Computed values

Calculations on the F_i–F_i center in bixbyite In2O3 (charge -1, spin 1/2, about C1 symmetry, nucleus: O with 3 In at 2.13 to 2.26 Å and 1 F at 2.31 Å, with the most spin) with HSE06 yield a principal ¹⁷O hyperfine value (smallest in size) of 79.5 MHz, a principal ¹⁷O hyperfine value (middle in size) of 80.5 MHz, a principal ¹⁷O hyperfine value (largest in size) of -313 MHz and a core-polarization part of the isotropic ¹⁷O hyperfine coupling of 113 MHz.
Calculations on the elementary step TiBr2* + * → TiBr* + Br* on C54-TiSi2(111) with Si termination with RPBE//rev-vdW-DF2 yield an activation barrier from the adsorbed reactant of 0.28 eV.
Calculations on the gas-phase reaction Zr(iPr)Cl3 → ZrHCl3 + propene with transition-state theory on PBE0-D3(BJ) (remark: not checked against measurements; the saddle lies below the separated products) yield a log10 of the high-pressure rate constant in s⁻¹ (200 °C) of -0.7, a log10 of the high-pressure rate constant in s⁻¹ (300 °C) of 1.7 and a log10 of the high-pressure rate constant in s⁻¹ (400 °C) of 3.4.
Calculations on Mn_Si in β-Si3N4 [P6_3/m] (charge -1, spin 2, about Cs symmetry, nucleus: Si with 4 N at 1.69 to 1.75 Å, 3.1 Å from the atom with the most spin, mean of 2 alike) with PBEsol on HSE06 geometries (remark: the isotropic part lacks core polarization) yield an isotropic ²⁹Si hyperfine coupling a of -6.93 MHz and an axial ²⁹Si hyperfine coupling b (A∥ = a + 2b) of -0.65 MHz.
Calculations on F-decorated O vacancy near the interface of amorphous SiO2 on amorphous InGaZnO4 (interface model 2) (z = 0.4 Å into amorphous SiO2, with z = 0 at interface 1) with r²SCAN (remark: one site in one model; shallow levels aren't counted; includes a wider rearrangement of the stack) yield a stable charge across the gap of amorphous InGaZnO4 of 1 e.
Calculations on the reaction W(OH)* + H* → W* + H2O* on Si-terminated tetragonal WSi2(112) with rev-vdW-DF2 (remark: this method missed its lab check; the saddle is only one stage's, and another may be higher; DFT didn't follow the whole path) yield an activation barrier from the separately adsorbed reactants of 2.41 eV.
With PBEsol, we obtain for anatase TiO2:Ge (1 Ge_Ti per 8 f.u.) (fully optimized at 0 GPa, space group P-42m, anatase prototype axes, a ≤ b) (remark: the same calculation in r2SCAN+rVV10 missed its lab check) a soft-mode frequency along a of 183 cm-1, a soft-mode frequency along b of 183 cm-1, a soft-mode frequency along c of 334 cm-1, a soft-mode share of the ionic permittivity along a of 0.10, a soft-mode share of the ionic permittivity along b of 0.10 and a soft-mode share of the ionic permittivity along c of 0.45.
With ωB97M-V//r2SCAN+rVV10, we obtain for GeH4 adsorbed on bare β-Ga2O3(010) (coverage 0.73 per nm², intact) (remark: not checked against measurements; the surface is metastable, as it has a lower form; at best metastable, as a reacted form is lower in r2SCAN+rVV10) an adsorption energy (negative if bound) of -0.65 eV.
With PBEsol, we obtain for pseudomorphic Cu on Rh(111) (remark: the same calculation in r2SCAN+rVV10 missed its lab check on wetting) an energy per atom to add monolayer 1 from the unstrained bulk metal (negative if it wets) of -0.14 eV, an energy per atom to add monolayer 2 from the unstrained bulk metal of 0.00 eV, an energy per atom to add monolayer 3 from the unstrained bulk metal of 0.06 eV, a change in surface energy from the first monolayer, against the bulk metal of -0.36 J/m², a binding energy per atom of the first monolayer against free atoms (positive if bound) of 4.22 eV and an energy per atom to bury the first monolayer under the substrate's top layer of 0.31 eV.
With PBEsol, we obtain for Ti_2 on H-terminated Si(100)-(2×1), one H per dimer atom (most stable isomer identified, with any surface reaction) (remark: the same calculation in r2SCAN+rVV10 missed its lab check; it reacts with the surface, and a lower structure may well be missing) an energy per atom relative to the bulk metal of 1.14 eV and a binding energy per atom against free atoms (positive if bound) of 4.68 eV.
With HSE06 ΔSCF on r2SCAN+rVV10 geometries, we obtain for a C atom (in C3H7Cl2Si; bonded to 2 H and 2 C) of reacted Si(nPr)Cl3 (split into C3H7Cl2Si (on O) and Cl (on Hf)) on amorphous HfO2 with 6.7 OH per nm² (coverage 0.84 per nm²) (remark: its lab check passed, but had no case like this; one small patch, and a learned potential made the glass; other products may be lower) a core-level C 1s binding energy (from the vacuum level of the adsorbate-free surface, calibrated to one measured line) of 289.62 eV.
Calculations on the etch step (*O)2SiF2 + HF(g) + H2O(g) → (*O)SiF3 + *OH + H2O(g) (HF breaking the Si-O back bond, with H2O as the proton's relay; once the site has reacted with 1 HF) on amorphous SiO2 with 4.1 OH per nm² (at a site where one Si atom starts bonded to F at 1.57, F at 1.58, O at 1.59, O at 1.61 Å, 1.45 nm² cell) with transition-state theory on rev-vdW-DF2//r2SCAN+rVV10 (remark: r2SCAN+rVV10 missed its lab check on barriers; one patch of a glass that a learned potential made; one site of one small amorphous model; the products lie above the transition state; the surface is metastable, as it has a lower form) yield a log10 of the rate constant of crossing the barrier in s⁻¹ (from the adsorbed state, 25 °C) of 1.8, a log10 of the rate constant of crossing the barrier in s⁻¹ (from the adsorbed state, 250 °C) of 5.7 and a log10 of the rate constant of crossing the barrier in s⁻¹ (from the adsorbed state, 600 °C) of 7.7.